DFT results

- clean Co(0001) vs. amorphous SiO₂ with 4.1 OH/nm², initial uptake of bis(acetylacetonato)dicarbonylruthenium with no inhibitor, partial pressure of the precursor: 10 Pa: transition-state theory on r²SCAN+rVV10 (no better than guessing on published processes) (remark: this method missed its lab check on sticking probabilities; first steps on ideal surfaces, not a film's selectivity; one patch of a glass that a learned potential made; the slab has a lower form; this approach missed its lab check on selectivity; uptake on Co(0001) may be too high; uptake on SiO2 is rough) log10[uptake rate on Co(0001) / uptake rate on SiO₂] at 250 °C 11.9, log10[uptake rate on Co(0001) / uptake rate on SiO₂] at 350 °C 10.4